With r2SCAN+U, we obtain for orthorhombic TiNdO3 (Pnma) an average on-site force constant of Nd of 197 N/m, an average on-site force constant of Ti of 291 N/m and an average on-site force constant of O of 160 N/m.
With r2SCAN+rVV10, we obtain for Ba3Sr2CaTe6 (C2/m) an average on-site force constant of Ba of 64 N/m, an average on-site force constant of Sr of 63 N/m, an average on-site force constant of Ca of 47 N/m and an average on-site force constant of Te of 62 N/m.
With r2SCAN meta-GGA, we obtain for rhombohedral TaSr3LiO6 (R-3c) an average on-site force constant of Li of 33 N/m, an average on-site force constant of Sr of 130 N/m, an average on-site force constant of Ta of 507 N/m and an average on-site force constant of O of 164 N/m.
With r2SCAN meta-GGA, we obtain for orthorhombic GaGd3O6 (Cmc21) an average on-site force constant of Gd of 228 N/m, an average on-site force constant of Ga of 357 N/m and an average on-site force constant of O of 178 N/m.
With r2SCAN meta-GGA, we obtain for antifluorite Ir2P an average on-site force constant of Ir of 257 N/m and an average on-site force constant of P of 214 N/m.
With r2SCAN+rVV10, we obtain for rhombohedral CoGeTe3 (R-3) an average on-site force constant of Co of 167 N/m, an average on-site force constant of Ge of 179 N/m and an average on-site force constant of Te of 121 N/m.
With r2SCAN meta-GGA, we obtain for AlB2-type BaGa2 (P6/mmm) an average on-site force constant of Ba of 47 N/m and an average on-site force constant of Ga of 75 N/m.
With r2SCAN+rVV10, we obtain for Ba2Ca2P2O (I4/mmm) an average on-site force constant of Ba of 66 N/m, an average on-site force constant of Ca of 106 N/m, an average on-site force constant of P of 70 N/m and an average on-site force constant of O of 115 N/m.